Calculations on Hf on Si's site near the interface of orthorhombic Hf0.5Zr0.5O2(100) on amorphous SiO2 (1.2 Å into the amorphous SiO2 from interface 2, at a site bonded to 4 O) with HSE (remark: one site in one model; a metastable level; its rebonding leaves an atom further out short of a bond; involves a charge at which the stack's own anions bond to each other; this method missed its lab check) yield an E(+2/+1) − Ev, orthorhombic Hf0.5Zr0.5O2 of 1.44 eV, a (+2/+1) transition level below the conduction band minimum of orthorhombic Hf0.5Zr0.5O2 of 4.13 eV, a +2/+1 trap level above the valence band edge of amorphous SiO2 of 1.92 eV and an EC − Et (+2/+1, a-SiO2) of 5.55 eV.
With RPBE//rev-vdW-DF2, we obtain for bond cleavage in SiH4* to yield SiH3* and H* on Mo(110) with an acetylacetonate adlayer of 2.3 ligands nm⁻² (1.75 nm² cell, acac: acetylacetonate) (remark: the layer has a lower arrangement that the search missed; no saddle, as the path falls straight to the products) a proposed-path E_max relative to infinitely separated product adsorbates of 0.25 eV and a highest energy on the proposed pathway, relative to the vapour-phase reactant of -1.23 eV.
With PBEsol on r²SCAN geometries, we obtain for an O vacancy (4.5 Å into the monoclinic HfO2(001) from the electrode's outer plane; nearest its centre are Hf at 2.0 Å, Hf at 2.1 Å and Hf at 2.1 Å) in a stack of monoclinic HfO2(001) sandwiched between TiN(111) electrodes (remark: atoms' shifts narrowly missed their lab check; one small model of the interface) a defect-induced initial-state O 1s core-level shift for one atom 3.5 Å from the defect center of 0.01 eV and a defect-induced initial-state Hf 4f core-level shift for one atom 3.8 Å from the defect center of 0.05 eV.
Calculations on the band of the Si-O stretch of O bonded to Hf and Si (mixed with the Hf-O stretch of O bonded to Hf and Si; one mode per cell) at the reacting site before the step O-HfI3* + H → O-HfI2* + HI (earlier: HfI4 binds at O-H and loses I as HI) on α-cristobalite SiO2(101) surface with 4.9 single silanol groups per nm² (cell area 1.6 nm²) with rev-vdW-DF2 (remark: such values missed their lab check in r2SCAN+rVV10) yield a harmonic frequency of 988 1/cm.
Calculations on graphite(0001) with adsorbed ZrCl4 (non-dissociative adsorption, θ = 0.77 nm⁻²) with r²SCAN+rVV10 yield a minimum non-bonding separation of adsorbate Zr from surface C of 4.02 angstrom and a largest-magnitude change in Zr-Cl bond length on adsorption (signed) of 0.004 angstrom.
Calculations on a Zn atom (with a share of the trapped electrons; neighbours O at 1.95 and 2.05 Å; H at 1.69 Å; nearest metal In at 2.54 Å; 1.69 Å from the defect) at an O vacancy with one H 2.2 Å away (charge -1; as H on metal; the missing O was bonded to 2 In and 1 Zn; the metals nearest to the vacant site are Zn at 1.7 Å, In at 2.0 Å, In at 2.4 Å, Zn at 2.9 Å and Ga at 3.5 Å) in amorphous In-Ga-Zn oxide (In:Ga:Zn = 2:1:2) with HSE06 on r²SCAN geometries (remark: such values missed their lab check; a learned potential made the glass; metals trap two of the electrons, and in HSE06 such forms are almost never as stable as charge +1; the sign means little, as η is near 1) yield a ⁶⁷Zn quadrupolar coupling constant C_Q of -14.1 MHz and an EFG asymmetry parameter η of 0.94.
With r²SCAN, we obtain for a Ga atom (bonded to 5 O at 1.83 to 2.26 Å) in amorphous 1:2:1 indium-gallium-zinc oxide (undefected host, quenched structure no. 6) (remark: such values missed their lab check; a learned potential made the glass) a ⁷¹Ga C_Q of -17.6 MHz and an EFG asymmetry parameter η of 0.54.
Calculations on HfO2 in the orthorhombic Pbcn structure with 3.12% Si and 3.12% Ce substitution on the cation sublattice (stress-free, Hf30SiCeO64 SQS supercell, one configuration) with r²SCAN+rVV10 yield an effective coordination number around Si of 5.8, a d_mean(Si), bond length of 1.840 angstrom, an effective coordination number around Hf of 5.8, a d_mean(Hf), bond length of 2.080 angstrom, an effective coordination number around Ce of 5.8 and a d_mean(Ce), bond length of 2.217 angstrom.
Calculations on a surface O atom (bonded to 2 Al, and to Zr of the adsorbate; level with the adsorbate-free surface's top heavy atom; one of 3 alike) beside the adsorbed product of the step O-H* + (O)2ZrCl2* → (O)3ZrCl* + HCl (earlier: ZrCl4 binds at O-H and loses Cl as HCl, then the grafted group loses Cl as HCl to another O-H) on hydroxylated α-Al2O3(0001), with 15.3 bridging OH per nm² (coverage 0.73 per nm²) with r²SCAN+rVV10 (remark: the product may have lower forms) yield a smallest bond length d(O–Al) of 1.82 angstrom, a distance from O to its farthest bonded Al neighbor of 1.94 angstrom and a r(O_surf–Zr_ads) of 1.93 angstrom.
With HSE06-D3(BJ)//r²SCAN+rVV10 with a ωB97M-V cluster correction, we obtain for the etch step (*Ge)2GeF2 + HCl(g) → (*Ge)GeClF2 + *GeH (HCl breaking the Ge-Ge back bond; once the site has reacted with 1 HF) on Ge(111), with one H on each top Ge atom (1.25 nm² cell) (remark: not checked against measurements) a binding energy of the reactant to the surface (negative if bound) of -0.29 eV and a reaction energy ΔEr (product relative to isolated reactants) of -0.23 eV.
With r²SCAN, we obtain for an ordered alloy with scandium at a site fraction x = 1/4 on the gallium sublattice of GaN (P6_3mc) (WZ structure, P3m1 Ga3ScN4 cell, charge state q = 0, Sc substituted on whole (0001) planes) (remark: a metastable form, as the cell has a lower one with no load) a mean a-axis lattice parameter in terms of the host cell of 3.261 angstrom and an average c-axis length normalized to the host unit cell of 5.282 angstrom.
Calculations on Ta-site V impurity at the mixed dislocation (b = 1/2⟨111⟩, character angle 71°) in cubic Ta (Im-3m) (Burgers vector b = 1/2⟨111⟩, ξ = ⟨111⟩, glide on (110), linear defect density of 1 per 8.5 Å) with r²SCAN on PBEsol geometries (remark: this method missed its lab check) yield a defect–dislocation interaction energy, with attraction counted as positive of 0.53 eV.
Calculations on a Zn atom (bonded to 4 O; to 5 O without the defect; 3.64 Å from the defect) at interstitial H (charge -1; as H on metal; nearest metals Ga at 1.8 Å, In at 1.9 Å, Ga at 2.6 Å, In at 2.8 Å and Zn at 3.5 Å) in a-InGaZnO4 (cooling rate 3 K/ps) with LAK on r²SCAN geometries (remark: such values missed their lab check; a learned potential made the glass; usually not the lowest form at this charge; includes a lasting rearrangement of the glass) yield a ⁶⁷Zn quadrupolar coupling constant C_Q of -28.7 MHz.
Calculations on an O vacancy with added H near the interface of HfO2 on Si(001) (6.5 Å into the amorphous HfO2 from interface 1, the upper (001) face of Si against HfO2) with r²SCAN (remark: one site in one model; a lower structure may be missing; not checked against measurements) yield an Eb,H (positive if bound) w.r.t. interstitial H 6.9 Å into amorphous HfO2 at EF = EV(Si) of 0.39 eV and a H binding energy (positive if bound) relative to interstitial H 6.9 Å into amorphous HfO2, Fermi level at mid-gap of Si of 1.15 eV.
Calculations on an ordered monolayer of the amine C6H7N (R-NH2 → RNH2*, R = phenyl) on bare tetragonal SrTiO3(001), TiO2-ended (coverage 4.95 molecules nm⁻², 3 per surface cell) with r²SCAN+rVV10 on rev-vdW-DF2 geometries (remark: this kind of calculation missed its lab check; such changes were mostly too negative; not every molecule is bonded to the surface) yield a Φ_coated − Φ_uncoated (step in E_vac at zero band bending) of -1.46 eV.
Calculations on an O atom (neighbours Ga at 1.84 Å (which has 4 O), Ga at 1.90 Å (4 O), Ga at 1.93 Å (4 O); 2.56 Å from the defect) at an O vacancy holding one H (charge +1; as H on metal; the missing O was bonded to 2 Ga and 1 Zn; nearest metals Ga at 1.9 Å, Zn at 2.0 Å, Ga at 2.5 Å, Ga at 2.5 Å and Zn at 3.5 Å) in amorphous Ga-Zn mixed oxide with a molar Ga-to-Zn ratio of 2:1 with r²SCAN ΔSCF (remark: not checked against measurements; a learned potential made the glass; includes a lasting rearrangement of the glass; without the cell's charged background, about 0.2 eV higher per unit of positive charge) yield an oxygen 1s core-level binding energy minus its mean value in the film without defects of 0.99 eV.
Calculations on the P6₃mc phase of ZnO with 1.39% of its zinc atoms replaced by molybdenum (5.9×10²⁰ cm⁻³) (periodic dopant array, charge state q = 0, cell fixed to the undoped r2SCAN lattice, local symmetry 3m, no SOC) with TASK on r²SCAN geometries (remark: not checked against measurements) yield a spin magnetic moment per dopant atom of 2.21 μ_B, an atom-resolved magnetic moment M(Mo) of 1.85 μ_B and a magnetic moment on the atoms neighboring Mo of 0.03 μ_B.
Calculations on a C atom (in C12H31MoN4, which has no bond to the surface; bonded to 3 H and C; one of 6 alike) of reacted Mo(NtBu)2(NMe2)2 (turned into C12H31MoN4 (with H from the slab, with no bond to the surface)) on Ru(0001) with 1 ML of H in fcc sites (surface coverage 0.63 nm⁻²) with r²SCAN on r²SCAN+rVV10 geometries (remark: other products may be lower) yield a Bader atomic charge q(C) in the electronic ground state of -0.04 e and an initial-state C 1s CLS range over like atoms (max − min) of 0.64 eV.
Calculations on the rock-salt phase of AlN containing 12.5 at.% Mg (cation basis) with a compensating N-site vacancy fraction of 4.17% (stress-free, Al42Mg6N46 SQS supercell, one configuration) with r²SCAN+rVV10 (remark: this method missed its lab check) yield a relative energy with respect to the wurtzite phase of 195.3 meV per formula unit.
With PBE0-D3(BJ)/SMD//B3LYP-D4, we obtain for the aqueous oxidation of the Si-Si bond of SiH2(OH)-SiH3 (a cluster model of silicon) by H2O2 with F⁻ (3 further explicit waters, etchant at 1 mol/L, its parts already together, multistep oxidation) (remark: this method missed its lab check) a G(reactant complex) − G(separated reactants) at 25 °C of 7.5 kJ mol⁻¹, a G(first intermediate, adduct) − G(separated reactants) at 25 °C of 39.9 kJ mol⁻¹, a free energy of the second transition state (2 hydrogen transfers) with respect to the isolated reactants at 25 °C of 43.3 kJ mol⁻¹, a G(INT2, adduct) − G(separated reactants) at 25 °C of 37.2 kJ mol⁻¹, a ΔG of TS3 relative to separated reactants (Si–O formation, Si–Si and O–O scission, H transfer, 25 °C) of 48.6 kJ mol⁻¹ and a Gibbs free energy of the product complex relative to the separated reactants at 25 °C of -500.9 kJ mol⁻¹.
With r²SCAN-D4/SMD//B3LYP-D4, we obtain for H2O2/F⁻ oxidation of the Ge-Ge bond in GeH(OH)2-GeH3, a cluster model of germanium, in water (3 extra waters included explicitly, relative to the preassociated etchant at 1 M, multistep oxidation path) (remark: this method missed its lab check) a G(reactant complex) − G(separated reactants) at 25 °C of 9.0 kJ mol⁻¹, a Gibbs free energy of the first transition state (Ge-O bond formation and 2 H transfers) relative to the separated reactants at 25 °C of 53.8 kJ mol⁻¹, a free energy of the adduct intermediate relative to the isolated reactants at 25 °C of 46.4 kJ mol⁻¹, a Gibbs free energy of TS2 (Ge–O formation, Ge–Ge and O–O cleavage, H transfer) relative to the separated reactants at 25 °C of 75.4 kJ mol⁻¹ and a Gibbs free energy of the product complex relative to the separated reactants at 25 °C of -368.8 kJ mol⁻¹.
Calculations on the etch step *Zn + *SH + HF(g) + HF(g) → *Zn-F + HF(g) + H2S(g) (HF turning SH into H2S, with a second HF as the proton's relay) on zinc-blende ZnS(110), with one H2S for each top Zn, a third of them split into SH and H (1.22 nm² cell) with HSE06-D3(BJ)//r²SCAN+rVV10 (remark: not checked against measurements; the reference surface relaxed to a lower form) yield an E_coads of both molecules before reaction (negative if bound) of -0.92 eV and an energy of the separated products relative to the separated reactants, at the most favourable site found of 0.33 eV.
With rev-vdW-DF2//r²SCAN+rVV10, we obtain for the etch reaction ScF3(s) + CF3COOH(g) → ScF2(CF3COO)(g) + HF(g) of ScF3 bulk (Pm-3m) (remark: only r2SCAN+rVV10 has a lab check's verdict) an overall reaction energy per atom removed of 2.97 eV.
With r²SCAN, we obtain for an extra Nb atom in amorphous TiN (relaxed from the largest voids, mean over sites) (remark: not checked against measurements; a learned potential made the glass; the glass settled further at some sites) a solution energy referenced to bulk Nb of 0.36 eV.
Calculations on an O atom (bonded to 4 In; 3.31 Å from the defect) at an O vacancy (charge 0; the missing O was bonded to 4 In; nearest metals In at 1.5 Å, In at 2.2 Å, In at 2.2 Å, In at 2.5 Å and In at 3.7 Å) in amorphous In-Ga oxide (In:Ga = 3:1) with r²SCAN (remark: such values missed their lab check; a learned potential made the glass) yield a ¹⁷O C_Q of -3.22 MHz and an EFG asymmetry parameter η of 0.31.
With DD-PBE0, we obtain for oxygen vacancy in amorphous indium–gallium–zinc oxide (In:Ga:Zn atomic ratio 10:1:1) (N = 177 atoms, sample 1, EF − E_CBM = 0, with respect to ½O2) (remark: a learned potential made the glass; not checked against measurements) a lowest defect formation energy over all sites, charge state +2 of 1.68 eV.
With r²SCAN+rVV10, we obtain for a single Cu adatom on Al(111) with Si in a quarter of its top layer (remark: this method missed its lab check on metal adatoms; the adatom is metastable, as it's lower once it enters or rearranges the surface; it's partly embedded in the top layer; the added element's arrangement is assumed) an adatom binding energy relative to the free atom (negative = bound) of -3.417 eV.
Calculations on 2H-MoS2 (space group P63/mmc) doped with 2.3×10²¹ cm⁻³ fluorine occupying 6.25% of the sulfur sites (no SOC, bulk layered, periodic neutral dopants at the undoped r2SCAN+rVV10 lattice constants, m site) with TASK on r²SCAN+rVV10 geometries (remark: not checked against measurements; another form is close in energy, and other methods may prefer it) yield a shift on doping of the fourth-lowest level into which the conduction band edge splits (majority spin) of 0.155 eV and a spectral weight of the fourth-lowest level into which the conduction band edge splits (majority spin) of 29 %.
Calculations on an O atom (bonded to 3 In at 2.02 to 2.05 Å; 3.1 Å from the defect's centre; 3.0 Å into the amorphous In2O3 from the interface) at an In vacancy with added 3 H (charge +2; 3.5 Å into the amorphous In2O3 from the interface) in a stack of amorphous HfO2 on amorphous In2O3 with HSE06 ΔSCF (remark: atoms' shifts narrowly missed their lab check; one small model of the interface; includes a wider rearrangement of the stack) yield an O 1s core-level shift with respect to the mean binding energy in the interior of a-In2O3 without the defect of -0.45 eV.
With r²SCAN, we obtain for a helium interstitial defect (He_i) in cubic RuSi (Pm-3m) (ground-state configuration, He adjacent to 1 Si and 1 Ru) a q_Bader(He) of -0.20 e and a helium atomic volume V from Bader partitioning of 3.4 Å³.
With HSE, we obtain for Pt on Si's site next to Sb on Si's site in diamond cubic Si (Fd-3m) (charge 0, spin 1/2, about Cs symmetry, nucleus: Si with 1 Pt at 2.30 Å and 3 Si at 2.32 to 2.41 Å, 2.3 Å from the atom with the most spin, mean of 2 alike) (remark: rough, as it's sensitive to the k-mesh; the isotropic part lacks core polarization) a ²⁹Si isotropic hyperfine coupling constant of -13.0 MHz and an anisotropic ²⁹Si hyperfine constant b (A∥ = a + 2b) of -4.68 MHz.
With RPBE//rev-vdW-DF2, we obtain for atomic H adsorbed on Si-terminated CoSi2(111) precovered with 1.3 iPr-amd per nm² (1.49 nm² cell, iPr-amd: N,N'-diisopropylacetamidinate) (remark: the same calculation in rev-vdW-DF2 missed its lab check on clean surfaces) an energy of formation from H2(g) of -0.24 eV.